Simulation summary

Q: What does rev-vdW-DF2//r²SCAN+rVV10 give for the reaction [C6H4N3]* + MoCl5 → Cl* + [C6H4N3]MoCl4 at a full inhibitor layer of benzotriazole (bound by benzotriazole + OH* → C6H4N3* + H2O; 3.6 per nm²) on non-crystalline Al2O3 with 7.2 surface OH groups per square nanometer (1.11 nm² supercell) (remark: not checked against measurements; from a constrained structure, not a true saddle; one patch of a glass that a learned potential made; the slab has a lower form)?
A: The ΔE‡ relative to the separated reactants is 1.66 eV and the activation energy from the adsorbed state is 2.19 eV.

Q: What does r²SCAN+rVV10 give for the reaction Ru(dmbd)(CO)3 → Ru(dmbd)(CO)2* + CO* (Ru(dmbd)(CO)3 = tricarbonyl(2,3-dimethylbutadiene)ruthenium) at a full inhibitor layer of acetic acid (bound by AcOH → C2H3O2* + ½ H2; 7.6 per nm²) on bare Ru(0001) (1.57 nm² cell) (remark: not checked against measurements; a surface atom is drawn up, over an unknown barrier; other bonds change too; the inhibitors move aside, over an unknown barrier; the top may be a constrained point on the way into the layer)?
A: The ΔE‡ relative to the separated reactants is 5.07 eV.

Q: What does optB88-vdW//r²SCAN+rVV10 give for the reaction [C5H7O2]* + Ru(C6H6)(chd) → [C5H7O2]Ru(C6H6)* + chd (Ru(C6H6)(chd) = (benzene)(1,3-cyclohexadiene)ruthenium) at a full inhibitor layer of acetylacetone (enol) (bound by Hacac + NH2* → C5H7O2* + NH3; 3.4 per nm²) on amorphous Si3N4 with 4.3×10¹⁴ cm⁻² NH2 and 4.3×10¹⁴ cm⁻² NH (1.16 nm² supercell) (remark: not checked against measurements; from a constrained structure, not a true saddle; its edge-sharing tetrahedra may be unusually reactive; one patch of a glass that a learned potential made; the products lie above the transition state; the slab has a lower form)?
A: The ΔE‡ relative to the separated reactants is 1.82 eV.

Q: What does rev-vdW-DF2//r²SCAN+rVV10 give for the reaction MoOCl4 → MoOCl3* + Cl* at a full inhibitor layer of (dimethylamino)trimethylsilane (bound by SiMe3(NMe2) → SiC5H14N* + ½ H2; 2.0 per nm²) on W(110) (clean surface) (1.48 nm² supercell) (remark: not checked against measurements; the inhibitors move aside, over an unknown barrier)?
A: The ΔE‡ relative to the separated reactants is -3.56 eV and the activation energy from the adsorbed state is 0.48 eV.

Q: What does r²SCAN+rVV10 give for the reaction O-H* + Ru(tmm)(CO)3 → O-Ru(CO)3(tmm·H)* (Ru(tmm)(CO)3 = tricarbonyl(trimethylenemethane)ruthenium) at a full inhibitor layer of pivalic acid (bound by tBuCOOH + OH* → C5H9O2* + H2O; 0.7 per nm²) on methylated amorphous SiO2 with 2.8 × 10¹⁴ Si-CH3/cm² and 1.4 × 10¹⁴ OH/cm² (SiOCH model) (1.45 nm² supercell) (remark: not checked against measurements; one patch of a glass that a learned potential made; the slab may have a lower form)?
A: The ΔE‡ relative to the separated reactants is 0.94 eV, the activation energy from the adsorbed state is 1.49 eV, the ΔE_TS, inhibited minus uninhibited surface, each at its best site is 0.48 eV and the energy of the adsorbed products relative to the separated reactants is -0.12 eV.

Task: estimate the optB88-vdW//r²SCAN+rVV10 result for the reaction Ru(tmm)(CO)3 → Ru(tmm)(CO)2* + CO (Ru(tmm)(CO)3 = tricarbonyl(trimethylenemethane)ruthenium) at a full inhibitor layer of bis(dimethylamino)dimethylsilane (bound by SiMe2(NMe2)2 + H* → SiC4H12N* + C2H7N; 1.7 per nm²), less one molecule per cell, on amorphous HfO2 with 6.7 OH per nm² (1.19 nm² cell) (remark: not checked against measurements; a spectator ligand has slipped on or left its metal; one patch of a glass that a learned potential made).
Answer: ΔE‡ relative to the separated reactants 0.62 eV, activation energy from the adsorbed state 1.67 eV and ΔE_TS, inhibited minus uninhibited surface, each at its best site 0.05 eV

Q: What does rev-vdW-DF2//r²SCAN+rVV10 give for the reaction MoO2Cl2 → MoO2Cl2* (between the inhibitors) at a full inhibitor layer of butanal (bound by butanal → C4H7O* + ½ H2; 5.9 per nm²) on Mo(110) (clean surface) (1.54 nm² supercell) (remark: not checked against measurements; the top may be a constrained point on the way into the layer)?
A: The ΔE‡ relative to the separated reactants is 0.76 eV.